Relaxed structures from a DFT study of Be on B's site next to C on N's site in BN (F-43m)

They can include metastable forms and reference structures, such as a clean host or a free molecule. Learned potentials proposed many of the starting structures, and made any amorphous part.

A periodic cell (B127BeCN127), relaxed in DD-r2SCAN (22.4% exact exchange):
256
Lattice="-7.1836 7.1836 7.1836 7.1836 -7.1836 7.1836 7.1836 7.1836 -7.1836" pbc="T T T"
N 8.08 6.286 -6.284
B 7.18 5.399 -5.384
N 8.072 4.504 -4.475
N 6.282 6.29 -4.487
N 4.488 8.083 -4.489
B 3.588 3.592 -3.589
B 7.18 3.595 -3.58
B 5.384 5.391 -3.588
B 3.589 7.186 -3.59
N 4.487 2.694 -2.691
N 8.08 2.695 -2.693
N 2.692 4.49 -2.693
N 6.282 4.492 -2.69
N 4.487 6.288 -2.691
B 3.589 1.795 -1.793
B 7.182 1.796 -1.794
B 10.776 1.796 -1.795
B 1.794 3.592 -1.794
B 5.385 3.592 -1.792
B 8.979 3.593 -1.794
B 3.589 5.389 -1.793
B 7.183 5.39 -1.792
B 5.386 7.186 -1.793
B 3.602 8.996 -1.806
N 0.898 0.898 -0.896
N 4.489 0.899 -0.897
N 8.081 0.899 -0.898
N 11.672 0.898 -0.897
N 2.692 2.694 -0.897
N 6.285 2.694 -0.897
N 9.876 2.693 -0.898
N 0.896 4.489 -0.898
N 4.488 4.49 -0.896
N 8.081 4.49 -0.897
N 2.69 6.287 -0.894
N 6.285 6.287 -0.896
N 4.488 8.085 -0.894
N 2.731 9.947 -0.936
Be 1.953 8.822 -0.158
B -0.001 0.001 0
B 3.592 0.001 0
B 7.184 0.002 0
B 10.772 0.003 -0.001
B 1.795 1.796 0.001
B 5.387 1.796 0.001
B 8.978 1.797 0
B -0.001 3.591 0.001
B 3.59 3.592 0.002
B 7.184 3.591 0.001
B 10.773 3.59 0
B 1.793 5.388 0.003
B 5.391 5.384 0.003
B 3.602 7.173 0.016
N 4.495 -0.892 0.898
N 8.081 -0.897 0.898
N 11.67 -0.896 0.899
N -0.899 0.898 0.899
N 2.692 0.898 0.898
N 6.286 0.9 0.898
N 9.876 0.899 0.898
N 0.898 2.693 0.898
N 4.489 2.694 0.898
N 8.081 2.694 0.898
N 11.672 2.693 0.898
N 2.693 4.489 0.899
N 6.287 4.488 0.898
N 9.875 4.489 0.898
N 0.897 6.283 0.899
N 4.499 6.276 0.903
N 2.731 8.044 0.968
C 0.738 10.037 1.058
B 3.602 -1.788 1.795
B 10.771 -1.793 1.796
B 1.796 0.001 1.797
B 5.388 0.002 1.794
B 8.977 0.001 1.796
B 12.568 0.004 1.796
B 0 1.797 1.796
B 3.589 1.796 1.795
B 7.183 1.796 1.796
B 10.774 1.797 1.796
B -1.796 3.592 1.795
B 1.795 3.591 1.796
B 5.388 3.59 1.796
B 8.978 3.592 1.796
B 0 5.387 1.795
B 3.593 5.382 1.801
B 7.185 5.387 1.796
B 1.806 7.171 1.808
B 5.393 7.182 1.801
B -0.019 8.921 1.814
B 3.604 8.969 1.808
B 1.854 10.794 1.814
N 4.493 -2.692 2.696
N 11.669 -2.691 2.697
N 2.695 -0.895 2.696
N 6.284 -0.899 2.691
N 9.876 -0.897 2.694
N 0.897 0.898 2.695
N 4.486 0.898 2.69
N 8.08 0.898 2.693
N -0.896 2.694 2.692
N 2.692 2.693 2.693
N 6.284 2.693 2.692
N 9.877 2.695 2.693
N 0.898 4.488 2.695
N 4.49 4.487 2.695
N 8.081 4.491 2.692
N -0.9 6.282 2.696
N 2.696 6.271 2.708
N 6.288 6.285 2.695
N -2.697 8.08 2.696
N 0.896 8.062 2.711
N 4.504 8.079 2.708
N -0.913 9.887 2.708
N 2.713 9.879 2.711
B 3.602 -3.593 3.6
B 1.805 -1.787 3.601
B 5.388 -1.797 3.591
B 8.977 -1.8 3.589
B -0.001 0.004 3.595
B 3.591 0.002 3.592
B 7.178 -0.002 3.587
B -1.793 1.798 3.589
B 1.795 1.797 3.593
B 5.382 1.794 3.586
B 8.976 1.799 3.592
B 0.001 3.592 3.591
B 3.589 3.59 3.591
B 7.184 3.591 3.591
B -1.796 5.387 3.591
B 1.797 5.381 3.598
B 5.388 5.387 3.591
B 0.001 7.173 3.6
B 3.595 7.18 3.596
B -1.806 8.97 3.601
B 1.797 8.978 3.594
N 4.495 -4.49 4.496
N 8.081 -4.49 4.491
N 2.695 -2.692 4.493
N 6.284 -2.697 4.489
N 0.897 -0.896 4.492
N 4.486 -0.9 4.489
N 8.077 -0.908 4.48
N -0.899 0.899 4.491
N 2.693 0.898 4.491
N 6.271 0.895 4.475
N 9.874 0.901 4.492
N -2.685 2.698 4.48
N 0.898 2.693 4.491
N 4.483 2.693 4.485
N 8.081 2.694 4.487
N -0.895 4.491 4.489
N 2.693 4.486 4.494
N 6.284 4.491 4.486
N -2.693 6.289 4.488
N 0.898 6.28 4.496
N 4.491 6.284 4.493
N -4.491 8.082 4.491
N -0.9 8.08 4.493
N 2.694 8.081 4.492
B 7.184 -5.388 5.39
B 5.388 -3.594 5.39
B 3.591 -1.796 5.39
B 7.178 -1.801 5.386
B 1.796 0.003 5.391
B 5.383 -0.004 5.384
B 8.963 -0.011 5.377
B -0.001 1.797 5.389
B 3.59 1.796 5.387
B 7.171 1.785 5.375
B -1.791 3.597 5.386
B 1.796 3.59 5.39
B 5.38 3.591 5.378
B 8.99 3.604 5.375
B -3.589 5.392 5.384
B 0.001 5.387 5.39
B 3.59 5.388 5.388
B 7.184 5.395 5.378
B -5.388 7.185 5.387
B -1.796 7.184 5.39
B 1.795 7.183 5.389
B 5.387 7.185 5.388
N 8.011 0.86 6.248
N 6.286 -4.49 6.288
N 4.486 -2.698 6.286
N 2.693 -0.897 6.286
N 6.271 -0.913 6.283
N 0.898 0.899 6.287
N 4.487 0.897 6.285
N -0.897 2.695 6.286
N 2.694 2.693 6.287
N 6.268 2.695 6.267
N -2.679 4.504 6.283
N 0.898 4.489 6.288
N 4.487 4.491 6.284
N 8.08 4.507 6.267
N -4.489 6.288 6.285
N -0.894 6.289 6.286
N 2.693 6.286 6.287
N 6.284 6.288 6.284
B 7.165 3.61 7.125
B 5.387 -5.387 7.184
B 1.795 -1.795 7.185
B 5.382 -1.802 7.182
B -0.001 0.001 7.185
B 3.59 -0.001 7.184
B 7.171 -0.013 7.173
B -1.796 1.799 7.187
B 1.796 1.797 7.185
B 5.386 1.795 7.183
B -3.58 3.604 7.173
B 0 3.592 7.184
B 3.59 3.593 7.184
B -5.387 5.389 7.183
B -1.79 5.393 7.182
B 1.795 5.388 7.184
B 5.378 5.397 7.174
N 6.284 -2.696 8.081
N 0.898 -0.897 8.081
N 4.483 -0.903 8.081
N -0.897 0.898 8.083
N 2.694 0.899 8.082
N 6.268 0.879 8.083
N -2.691 2.694 8.082
N 0.898 2.694 8.082
N 4.489 2.695 8.083
N -4.471 4.507 8.083
N -0.896 4.491 8.081
N 2.693 4.49 8.082
N 6.271 4.504 8.091
B 3.589 -1.797 8.978
B 1.796 0.002 8.978
B 5.38 -0.01 8.979
B 0 1.796 8.98
B 3.59 1.796 8.981
B -1.795 3.591 8.979
B 1.794 3.591 8.979
B 5.375 3.595 8.983
B -0.001 5.387 8.978
N 4.49 -2.693 9.875
N 2.693 -0.894 9.874
N 0.898 0.9 9.877
N -0.896 2.693 9.879
N 2.693 2.694 9.878
N 0.898 4.488 9.876
B 3.593 -3.587 10.77
B 1.797 -1.79 10.769
B 0.001 0.002 10.775
B 3.59 0 10.776
B -1.79 1.794 10.781
B 1.795 1.796 10.776
B -0.001 3.59 10.775
N 2.696 -2.68 11.659
N 0.898 -0.892 11.668
N -0.894 0.898 11.677

A periodic cell (B127BeCN127, charge -1, net moment 1 μB), relaxed in DD-r2SCAN (22.4% exact exchange):
256
Lattice="-7.1836 7.1836 7.1836 7.1836 -7.1836 7.1836 7.1836 7.1836 -7.1836" pbc="T T T"
B 7.183 7.181 -7.182
B 7.18 5.388 -5.385
B 5.383 7.186 -5.384
N 8.079 4.51 -4.469
N 6.28 6.291 -4.485
N 4.487 8.084 -4.488
B 3.588 3.595 -3.588
B 7.18 3.594 -3.591
B 5.383 5.392 -3.587
B 3.585 7.189 -3.585
B 7.18 7.186 -3.588
N 4.482 2.696 -2.687
N 8.08 2.695 -2.693
N 6.281 4.494 -2.688
N 4.485 6.29 -2.689
B 3.589 1.798 -1.793
B 7.183 1.797 -1.798
B 10.775 1.794 -1.795
B 1.793 3.594 -1.794
B 5.384 3.595 -1.793
B 8.977 3.591 -1.798
B 3.585 5.394 -1.79
B 7.18 5.391 -1.793
B 5.38 7.189 -1.79
B 3.591 9.002 -1.796
B 1.81 10.783 -1.799
N 0.898 0.898 -0.896
N 4.489 0.9 -0.898
N 8.082 0.899 -0.897
N 11.672 0.898 -0.895
N 2.691 2.695 -0.896
N 6.284 2.695 -0.897
N 9.875 2.693 -0.897
N 4.487 4.491 -0.895
N 8.079 4.49 -0.897
N 2.689 6.287 -0.893
N 6.283 6.287 -0.895
N 4.487 8.086 -0.893
N 2.74 9.937 -0.944
Be 1.848 8.927 -0.053
B 3.591 0 -0.001
B 7.184 0.002 -0.001
B 10.772 0.002 0.003
B 1.794 1.796 0.001
B 5.387 1.797 0
B 8.978 1.796 0
B 12.57 1.795 0.002
B -0.001 3.593 0
B 3.589 3.594 0.002
B 7.183 3.591 0.001
B 10.772 3.59 -0.001
B 1.793 5.393 0.003
B 5.388 5.386 0.005
B 8.977 5.388 0
B 3.591 7.183 0.022
B 7.181 7.185 0.002
B 5.381 8.982 0.003
B 1.796 12.567 -0.001
N 0.896 -0.897 0.899
N 4.494 -0.892 0.896
N 8.081 -0.898 0.898
N 11.666 -0.892 0.9
N -0.9 0.898 0.9
N 2.692 0.898 0.897
N 6.286 0.9 0.898
N 9.875 0.9 0.899
N 0.897 2.694 0.898
N 4.488 2.694 0.898
N 8.081 2.694 0.898
N 11.672 2.694 0.898
N 2.693 4.489 0.9
N 6.288 4.486 0.899
N 9.875 4.489 0.897
N 0.897 6.283 0.898
N 4.501 6.273 0.904
N 2.74 8.035 0.958
C 0.803 9.972 0.993
B 10.772 -1.793 1.799
B 1.793 -0.002 1.796
B 5.386 0.001 1.793
B 8.977 0.001 1.798
B -0.001 1.797 1.796
B 3.589 1.795 1.795
B 7.183 1.796 1.797
B 10.773 1.798 1.798
B -1.795 3.594 1.794
B 1.795 3.593 1.796
B 5.388 3.59 1.798
B 8.979 3.592 1.797
B 0.002 5.392 1.793
B 3.594 5.384 1.802
B 7.185 5.386 1.798
B 1.81 7.181 1.804
B 5.39 7.18 1.802
B -0.012 8.951 1.807
B 3.594 8.965 1.804
B -1.797 10.778 1.799
B 1.823 10.786 1.807
N 4.491 -2.694 2.694
N 11.667 -2.69 2.698
N 2.693 -0.895 2.695
N 6.282 -0.9 2.69
N 9.874 -0.896 2.695
N 0.896 0.899 2.695
N 4.484 0.898 2.689
N 8.079 0.897 2.693
N -0.896 2.695 2.691
N 2.691 2.693 2.693
N 6.284 2.692 2.693
N 9.877 2.696 2.693
N 0.898 4.489 2.695
N 4.491 4.485 2.697
N 8.082 4.49 2.693
N -0.899 6.284 2.694
N 2.698 6.269 2.71
N 6.289 6.283 2.697
N 0.897 8.062 2.712
N 4.505 8.077 2.71
N -0.919 9.879 2.714
N 2.712 9.877 2.712
B 1.792 -1.791 3.598
B 5.384 -1.799 3.589
B 8.974 -1.798 3.59
B 3.588 -0.001 3.59
B 7.177 -0.003 3.589
B -1.795 1.801 3.59
B 1.794 1.796 3.592
B 5.382 1.792 3.588
B 8.976 1.798 3.598
B -3.59 3.597 3.589
B 0.001 3.594 3.59
B 3.59 3.589 3.593
B 7.186 3.589 3.596
B -1.794 5.39 3.589
B 1.799 5.383 3.597
B 5.39 5.384 3.595
B 0.004 7.18 3.595
B 3.596 7.179 3.597
B -1.802 8.982 3.598
B 1.796 8.978 3.588
B 3.595 10.77 3.595
N 4.494 -4.492 4.496
N 8.081 -4.49 4.491
N 2.693 -2.693 4.493
N 6.282 -2.699 4.488
N 9.874 -2.693 4.492
N 0.895 -0.892 4.496
N 4.484 -0.901 4.487
N 8.075 -0.911 4.478
N -0.9 0.901 4.492
N 2.691 0.898 4.49
N 6.269 0.893 4.474
N 9.872 0.902 4.491
N -2.682 2.699 4.478
N 0.897 2.694 4.491
N 4.482 2.692 4.485
N 8.081 2.694 4.488
N -0.894 4.492 4.488
N 2.693 4.485 4.495
N 6.285 4.49 4.488
N -2.691 6.291 4.487
N 0.899 6.28 4.497
N 4.492 6.282 4.495
N -4.491 8.084 4.49
N -0.9 8.082 4.493
N 2.696 8.079 4.494
B 7.184 -5.389 5.39
B 5.386 -3.595 5.389
B 3.588 -1.798 5.387
B 7.177 -1.799 5.385
B 1.793 0.002 5.39
B 5.382 -0.005 5.383
B 8.956 0 5.388
B -0.003 1.798 5.389
B 3.59 1.794 5.387
B 7.175 1.781 5.385
B -1.794 3.597 5.385
B 1.796 3.59 5.39
B 5.384 3.586 5.384
B -3.588 5.392 5.383
B 0.002 5.388 5.389
B 3.592 5.385 5.391
B 7.188 5.39 5.384
B -5.387 7.184 5.387
B -1.794 7.186 5.387
B 1.797 7.183 5.388
B 5.389 7.182 5.391
N 8.02 0.851 6.239
N 6.286 -4.491 6.288
N 4.484 -2.699 6.286
N 8.079 -2.695 6.286
N 2.691 -0.898 6.286
N 6.269 -0.914 6.281
N 0.896 0.9 6.288
N 4.485 0.895 6.283
N -0.898 2.696 6.286
N 2.692 2.693 6.287
N 6.267 2.694 6.267
N -2.679 4.505 6.281
N 0.898 4.489 6.288
N 4.486 4.49 6.286
N 8.081 4.508 6.267
N -4.488 6.29 6.283
N -0.894 6.29 6.286
N 2.693 6.285 6.288
N 6.284 6.289 6.286
B 5.382 -1.8 7.18
B 3.59 -0.001 7.182
B 7.175 -0.003 7.169
B 1.795 1.796 7.185
B 5.391 1.794 7.183
B -3.59 3.599 7.169
B -0.002 3.592 7.184
B 3.593 3.591 7.185
B 7.172 3.602 7.156
B -1.792 5.393 7.18
B 1.795 5.388 7.185
B 5.381 5.393 7.187
N 6.284 -2.695 8.081
N 0.897 -0.898 8.082
N 4.482 -0.903 8.08
N -0.898 0.897 8.084
N 2.692 0.899 8.081
N 6.267 0.879 8.082
N -2.693 2.694 8.082
N 0.897 2.694 8.082
N 4.488 2.695 8.083
N -4.472 4.508 8.082
N -0.898 4.49 8.081
N 2.692 4.49 8.083
N 6.265 4.51 8.084
B 3.59 -1.795 8.977
B 1.796 0.002 8.978
B 5.384 -0.004 8.974
B -0.002 1.796 8.98
B 3.593 1.797 8.98
B -1.801 3.589 8.977
B 1.794 3.591 8.979
B -3.589 5.39 8.974
B -0.003 5.386 8.978
N 4.491 -2.691 9.873
N 2.693 -0.894 9.873
N 0.898 0.9 9.877
N 4.486 0.898 9.879
N -0.898 2.692 9.878
N 2.692 2.695 9.878
N 0.896 4.486 9.875
B 1.799 -1.791 10.771
B 0.002 0.001 10.776
B 3.592 0.003 10.773
B -1.793 1.792 10.781
B 1.795 1.797 10.776
B -0.003 3.59 10.774
N 2.698 -2.678 11.658
N 0.899 -0.892 11.669
N -0.894 0.898 11.678

A periodic cell (B127BeCN127, charge -2), relaxed in DD-r2SCAN (22.4% exact exchange):
256
Lattice="-7.1836 7.1836 7.1836 7.1836 -7.1836 7.1836 7.1836 7.1836 -7.1836" pbc="T T T"
B 7.202 5.397 -5.397
B 5.396 7.202 -5.387
N 8.086 4.459 -4.458
N 6.27 6.29 -4.471
N 4.471 8.089 -4.472
B 3.598 3.598 -3.598
B 7.194 3.589 -3.588
B 5.392 5.399 -3.596
B 3.589 7.19 -3.587
N 4.496 2.7 -2.699
N 8.084 2.683 -2.683
N 2.698 4.497 -2.698
N 6.287 4.49 -2.691
N 4.484 6.289 -2.687
N 2.687 8.083 -2.688
B 3.595 1.801 -1.801
B 7.187 1.794 -1.793
B 10.783 1.788 -1.787
B 1.802 3.594 -1.801
B 5.392 3.597 -1.8
B 8.984 3.587 -1.793
B 3.594 5.392 -1.797
B 7.186 5.389 -1.801
B 1.793 7.186 -1.793
B 5.386 7.187 -1.796
B 3.586 8.984 -1.79
N 4.495 0.903 -0.902
N 8.082 0.895 -0.894
N 11.67 0.895 -0.895
N 2.71 2.712 -0.905
N 6.288 2.695 -0.898
N 9.877 2.692 -0.892
N 0.9 4.491 -0.898
N 4.494 4.496 -0.899
N 8.082 4.489 -0.896
N 2.692 6.287 -0.896
N 6.286 6.287 -0.897
N 0.895 8.081 -0.896
N 4.488 8.082 -0.894
N 2.692 9.875 -0.895
B 3.578 0.001 0
B 7.182 -0.001 0.001
B 10.784 -0.002 0.002
B 1.795 1.786 -0.018
B 5.386 1.796 -0.003
B 8.982 1.794 0.004
B 0.001 3.582 0.002
B 3.595 3.594 -0.006
B 7.184 3.592 -0.001
B 1.795 5.385 0
B 5.389 5.39 -0.002
B -0.001 7.184 0.001
B 3.59 7.185 0.002
B 1.793 8.985 0.004
C 0.941 -0.942 0.942
N 4.49 -0.9 0.9
N 8.081 -0.897 0.898
N 11.672 -0.896 0.897
N 2.711 0.913 0.895
N 6.285 0.896 0.897
N 9.875 0.899 0.901
N 0.895 2.695 0.897
N 4.495 2.698 0.895
N 8.08 2.694 0.899
N -0.9 4.491 0.901
N 2.692 4.49 0.895
N 6.286 4.491 0.897
N 0.896 6.285 0.898
N 4.489 6.285 0.898
N -0.898 8.081 0.897
N 2.693 8.08 0.9
N 0.899 9.876 0.9
B 3.585 -1.802 1.802
B 7.183 -1.795 1.795
B 10.784 -1.79 1.79
B 1.785 -0.02 1.787
B 5.381 -0.003 1.795
B 8.981 0.001 1.796
B -0.02 1.786 1.797
B 3.586 1.79 1.785
B 7.18 1.793 1.794
B 10.772 1.801 1.804
B -1.802 3.594 1.804
B 1.789 3.582 1.79
B 5.385 3.589 1.792
B 8.975 3.595 1.801
B -0.002 5.385 1.796
B 3.588 5.383 1.793
B 7.182 5.388 1.799
B -1.795 7.186 1.795
B 1.794 7.183 1.795
B 5.388 7.181 1.8
B 0.002 8.985 1.795
B 3.595 8.977 1.802
B 1.8 10.781 1.802
N 4.499 -2.702 2.702
N 8.083 -2.689 2.689
N 11.674 -2.691 2.692
N 2.724 -0.904 2.725
N 6.286 -0.9 2.695
N 9.876 -0.895 2.694
N 0.893 0.913 2.712
N 4.491 0.895 2.694
N 8.079 0.896 2.694
N -0.907 2.712 2.712
N 2.69 2.692 2.692
N 6.283 2.688 2.688
N 9.869 2.698 2.699
N -2.7 4.497 2.699
N 0.894 4.49 2.694
N 4.484 4.485 2.687
N 8.078 4.49 2.694
N -0.898 6.287 2.694
N 2.687 6.283 2.689
N 6.284 6.283 2.693
N -2.689 8.083 2.688
N 0.899 8.08 2.695
N 4.491 8.077 2.695
N -0.896 9.875 2.694
N 2.7 9.867 2.702
B 3.597 -3.598 3.599
B 7.19 -3.589 3.59
B 1.8 -1.802 3.586
B 5.389 -1.801 3.597
B 8.983 -1.793 3.589
B -0.002 0 3.58
B 3.594 -0.012 3.595
B 7.181 -0.002 3.592
B -1.803 1.802 3.597
B 1.784 1.79 3.588
B 5.382 1.79 3.587
B 8.974 1.798 3.595
B -3.599 3.598 3.6
B -0.008 3.594 3.596
B 3.584 3.584 3.586
B 7.176 3.588 3.59
B -1.799 5.392 3.595
B 1.791 5.383 3.589
B 5.382 5.38 3.59
B -3.589 7.19 3.59
B 0 7.185 3.592
B 3.588 7.176 3.59
B -1.791 8.984 3.587
B 1.8 8.977 3.597
N 4.495 -4.496 4.496
N 8.087 -4.471 4.472
N 2.7 -2.702 4.5
N 6.29 -2.695 4.492
N 0.899 -0.9 4.492
N 4.499 -0.902 4.501
N 8.081 -0.898 4.49
N -0.904 0.903 4.497
N 2.692 0.895 4.493
N 6.284 0.894 4.489
N -2.701 2.7 4.498
N 0.893 2.698 4.496
N 4.483 2.686 4.484
N 8.077 2.688 4.486
N -0.901 4.496 4.496
N 2.686 4.485 4.486
N 6.277 4.472 4.472
N -2.689 6.289 4.486
N 0.896 6.285 4.49
N 4.47 6.279 4.472
N -4.473 8.089 4.472
N -0.896 8.082 4.489
N 2.694 8.077 4.492
B 7.208 -5.389 5.39
B 5.395 -3.6 5.396
B 3.595 -1.801 5.391
B 7.186 -1.799 5.39
B 1.793 -0.004 5.383
B 5.389 -0.004 5.39
B -0.005 1.796 5.387
B 3.586 1.79 5.384
B 7.179 1.797 5.388
B -1.802 3.597 5.394
B 1.79 3.589 5.387
B 5.381 3.587 5.383
B 8.967 3.597 5.394
B -3.598 5.399 5.394
B -0.004 5.39 5.391
B 3.589 5.38 5.383
B 7.164 5.387 5.398
B -5.389 7.202 5.398
B -1.798 7.187 5.388
B 1.798 7.181 5.39
B 5.388 7.158 5.39
N 8.133 -6.222 6.223
N 6.221 6.233 6.223
N 6.287 -4.487 6.289
N 4.491 -2.695 6.291
N 2.693 -0.9 6.288
N 6.288 -0.899 6.289
N 0.895 0.896 6.287
N 4.488 0.894 6.286
N -0.9 2.695 6.29
N 2.687 2.688 6.285
N 6.28 2.687 6.282
N -2.692 4.49 6.289
N 0.896 4.491 6.288
N 4.471 4.472 6.279
N 8.077 4.472 6.271
N -4.473 6.29 6.271
N -0.899 6.287 6.288
N 2.691 6.283 6.285
Be 7.179 -7.18 7.18
B 5.388 -5.389 7.21
B 3.588 -3.589 7.192
B 1.794 -1.795 7.185
B 5.388 -1.799 7.187
B 0 -0.001 7.184
B 3.59 -0.002 7.183
B -1.795 1.794 7.188
B 1.793 1.793 7.182
B 5.386 1.797 7.181
B -3.59 3.589 7.196
B -0.002 3.592 7.186
B 3.589 3.588 7.177
B 7.182 3.605 7.184
B -5.398 5.397 7.204
B -1.803 5.389 7.188
B 1.797 5.388 7.183
B 5.396 5.387 7.166
N 6.221 -6.222 8.135
N 4.47 -4.471 8.089
N 2.687 -2.689 8.085
N 0.896 -0.897 8.083
N 4.489 -0.898 8.083
N -0.896 0.895 8.083
N 2.692 0.896 8.081
N -2.684 2.683 8.086
N 0.898 2.694 8.082
N 4.484 2.688 8.078
N -4.46 4.459 8.088
N -0.898 4.489 8.084
N 2.693 4.49 8.079
N 6.27 4.472 8.078
B 3.587 -1.793 8.984
B 1.795 0.001 8.983
B 0.002 1.794 8.983
B 3.594 1.798 8.975
B -1.794 3.587 8.985
B 1.799 3.595 8.977
B 5.392 3.597 8.969
N 2.692 -0.895 9.878
N 0.9 0.899 9.877
N -0.894 2.692 9.879
N 2.698 2.698 9.871
B 1.789 -1.79 10.786
B 0.001 -0.002 10.786
B -1.789 1.788 10.784
B 1.802 1.801 10.774
N 2.69 -2.691 11.675
N 0.895 -0.896 11.673
N -0.896 0.895 11.671
